Calculations on a Ga atom (bonded to 4 O and 1 H; to 4 O without the defect; 1.68 Å from the defect) at interstitial H (charge -1; as H on metal; nearest metals Zn at 1.7 Å, Ga at 1.7 Å, Ga at 3.1 Å, In at 3.4 Å and In at 3.4 Å) in amorphous InGaZnO₄ (a-InGaZnO₄) with DFT (r2SCAN) (remark: such values missed their lab check; a learned potential made the glass; usually not the lowest form at this charge; includes a lasting rearrangement of the glass; the sign means little, as η is near 1) yield a C_Q (e²qQ/h) of ⁷¹Ga of 20.4 MHz and a quadrupole asymmetry parameter η of 0.92.